| Crystal | Theory | Remark | Result |
|---|---|---|---|
| fcc Cu(100) covered by A15 Nb₃Te(110), coincidence cell 2 | r²SCAN+rVV10 | - | separation work 4.00 J m-2; shortest nearest-neighbour distance across the interface 2.57 Å; contact potential -0.982 eV |
| hexagonal Nb₃Te₄(10-10) covered by bcc Li(100) | r²SCAN+rVV10 | - | separation work 1.14 J m-2; shortest nearest-neighbour distance across the interface 2.59 Å; contact potential -1.67 eV |
| rhombohedral KLuS₂(0001) covered by tetragonal SrWO₄(112) | r²SCAN+rVV10 | - | separation work 0.228 J m-2; shortest nearest-neighbour distance across the interface 2.74 Å; dipole potential step across the interface 1.06 eV |
| Zr3Mn on amorphous HfO2 | DFT (r2SCAN) | a learned potential made the glass | metal work function after separation from the dielectric 3.36 eV; unrelaxed interfacial separation energy per unit area 3.76 J m-2 |